Crystal	Space group	Theory	Remark	Excess enthalpy over a mechanical mixture of Cmc21 Mg₂GeO₄ and Cmc21 Zn₂GeO₄ [meV atom⁻¹]
monoclinic MgZn₃Ge₂O₈	Cm	PBEsol	doubtful: the cell and its end members may not have kept one structure	2.253